crystal	functional	remark	result
a single In adatom at an A step (with a square microfacet) of Al(111)	transition-state theory on PBEsol with r2SCAN+rVV10's prefactor	the same calculation in r2SCAN+rVV10 missed its lab check on barriers; only a scale, as the barrier is under 3 kT	hop frequency per pathway on the terrace at 25 °C 4.6e+11 s⁻¹; hop frequency per pathway on the terrace at 100 °C 5.4e+11 s⁻¹; hop frequency per pathway on the terrace at 250 °C 6.4e+11 s⁻¹; hop frequency per pathway on the terrace at 400 °C 7e+11 s⁻¹
single Ta adatom at a close-packed step of Rh(100)	transition-state theory on r2SCAN+rVV10 with PBEsol's prefactor	this method missed its lab check on barriers; the program warned about an electronic state; the slab's magnetism may be an artefact	hop frequency per pathway on the terrace at 25 °C 2.5e-12 s⁻¹; hop frequency per pathway on the terrace at 100 °C 1.6e-07 s⁻¹; hop frequency per pathway on the terrace at 250 °C 0.048 s⁻¹; hop frequency per pathway on the terrace at 400 °C 52 s⁻¹
individual Fe adatom at the Ag(111) B-step with triangular microfacets	transition-state theory on RPBE with r2SCAN+rVV10's prefactor	the same calculation in r2SCAN+rVV10 missed its lab check on barriers; only a scale, as the barrier is under 3 kT	hop frequency per pathway on the terrace at 25 °C 2.1e+11 s⁻¹; hop frequency per pathway on the terrace at 100 °C 3.4e+11 s⁻¹; hop frequency per pathway on the terrace at 250 °C 5.7e+11 s⁻¹; hop frequency per pathway on the terrace at 400 °C 7.6e+11 s⁻¹
a single Mg adatom at an A step (with a square microfacet) of Ti(0001)	transition-state theory on PBEsol	the same calculation in r2SCAN+rVV10 missed its lab check on barriers; only a scale, as the barrier is under 3 kT	hop frequency per pathway on the terrace at 25 °C 9.6e+11 s⁻¹; hop frequency per pathway on the terrace at 100 °C 1.2e+12 s⁻¹; hop frequency per pathway on the terrace at 250 °C 1.6e+12 s⁻¹; hop frequency per pathway on the terrace at 400 °C 1.9e+12 s⁻¹
isolated Pt adatom at the A-type step (square microfacet) of Ru(0001)	transition-state theory on RPBE with PBEsol's prefactor	the same calculation in r2SCAN+rVV10 missed its lab check on barriers	hop frequency per pathway on the terrace at 25 °C 4.7e+07 s⁻¹; hop frequency per pathway on the terrace at 100 °C 4e+08 s⁻¹; hop frequency per pathway on the terrace at 250 °C 4.6e+09 s⁻¹; hop frequency per pathway on the terrace at 400 °C 1.8e+10 s⁻¹
individual Zr adatom at the Hf(0001) B-step with triangular microfacets	transition-state theory on RPBE with PBEsol's prefactor	the same calculation in r2SCAN+rVV10 missed its lab check on barriers; only a scale, as the barrier is under 3 kT	hop frequency per pathway on the terrace at 25 °C 2.3e+11 s⁻¹; hop frequency per pathway on the terrace at 100 °C 3.3e+11 s⁻¹; hop frequency per pathway on the terrace at 250 °C 5.1e+11 s⁻¹; hop frequency per pathway on the terrace at 400 °C 6.4e+11 s⁻¹
a single Ag adatom at a B step (with a triangular microfacet) of Re(0001)	transition-state theory on PBEsol with r2SCAN+rVV10's prefactor	the same calculation in r2SCAN+rVV10 missed its lab check on barriers	hop frequency per pathway on the terrace at 25 °C 2.4e+10 s⁻¹; hop frequency per pathway on the terrace at 100 °C 5.4e+10 s⁻¹
single Ag adatom at a close-packed step of V(110)	transition-state theory on r2SCAN+rVV10 with PBEsol's prefactor	this method missed its lab check on barriers; the program warned about an electronic state; only a scale, as the barrier is under 3 kT	hop frequency per pathway on the terrace at 400 °C 8.7e+10 s⁻¹
isolated Pd adatom at the A-type step (square microfacet) of Ni(111)	transition-state theory on r2SCAN+rVV10 with RPBE's prefactor	this method missed its lab check on barriers	hop frequency per pathway on the terrace at 25 °C 3.1e+10 s⁻¹; hop frequency per pathway on the terrace at 100 °C 6.8e+10 s⁻¹
isolated Ti adatom at the A-type step (square microfacet) of Pd(111)	transition-state theory on RPBE with PBEsol's prefactor	the same calculation in r2SCAN+rVV10 missed its lab check on barriers; the adatom is metastable, as it's lower once it enters or rearranges the surface; the program warned about an electronic state; the slab's magnetism may be an artefact; only a scale, as the barrier is under 3 kT	hop frequency per pathway on the terrace at 25 °C 2.6e+11 s⁻¹; hop frequency per pathway on the terrace at 100 °C 4.5e+11 s⁻¹; hop frequency per pathway on the terrace at 250 °C 8.5e+11 s⁻¹; hop frequency per pathway on the terrace at 400 °C 1.2e+12 s⁻¹
isolated Ag adatom at the A-type step (square microfacet) of Zr(0001)	transition-state theory on PBEsol	the same calculation in r2SCAN+rVV10 missed its lab check on barriers; only a scale, as the barrier is under 3 kT	hop frequency per pathway on the terrace at 100 °C 9e+10 s⁻¹; hop frequency per pathway on the terrace at 250 °C 2e+11 s⁻¹; hop frequency per pathway on the terrace at 400 °C 3e+11 s⁻¹
single Nb adatom at a close-packed step of Cu(100)	transition-state theory on PBEsol with r2SCAN+rVV10's prefactor	the same calculation in r2SCAN+rVV10 missed its lab check on barriers; the adatom is metastable, as it's lower once it enters or rearranges the surface; functionals disagree on its spin	hop frequency per pathway on the terrace at 25 °C 20 s⁻¹; hop frequency per pathway on the terrace at 100 °C 3500 s⁻¹; hop frequency per pathway on the terrace at 250 °C 1.3e+06 s⁻¹; hop frequency per pathway on the terrace at 400 °C 3.3e+07 s⁻¹
single Ni adatom at a close-packed step of Ir(100)	transition-state theory on r2SCAN+rVV10	this method missed its lab check on barriers; functionals disagree on its spin	hop frequency per pathway on the terrace at 25 °C 0.0020 s⁻¹; hop frequency per pathway on the terrace at 100 °C 2.4 s⁻¹; hop frequency per pathway on the terrace at 250 °C 7400 s⁻¹; hop frequency per pathway on the terrace at 400 °C 650000 s⁻¹
a single Mo adatom at a B step (with a triangular microfacet) of Os(0001)	transition-state theory on PBEsol with r2SCAN+rVV10's prefactor	the same calculation in r2SCAN+rVV10 missed its lab check on barriers	hop frequency per pathway on the terrace at 25 °C 10 s⁻¹; hop frequency per pathway on the terrace at 100 °C 2100 s⁻¹; hop frequency per pathway on the terrace at 250 °C 910000 s⁻¹; hop frequency per pathway on the terrace at 400 °C 2.6e+07 s⁻¹